Simulation summary

With r2SCAN+rVV10, we obtain for a gold-for-magnesium substitution in post-perovskite magnesium metagermanate (substituted fraction x = 1/6) a total magnetization of the cell of 1 μB and a max. atomic spin moment m_s of 0.526 μB.